First-principles data

crystal & symmetry & system & functional & remark & ρ(295 K) of a square wire, w = h = 5 nm [uOhm cm] & ρ(295 K) of a square wire, w = h = 10 nm [uOhm cm] & ρ(295 K) of a square wire, w = h = 20 nm [uOhm cm] & ρ(295 K) of a square wire, w = h = 50 nm [uOhm cm] \\
\hline
trigonal Pt2Al3 & P-3m1, no. 164 & averaged over orientations, single crystal with fully diffuse surfaces & r2SCAN with spin–orbit coupling + a Boltzmann size-effect model & not checked against measurements; its bulk resistivity comes from a calculation that missed its lab check & 48.4 & 28.1 & 17.7 & 11.3 \\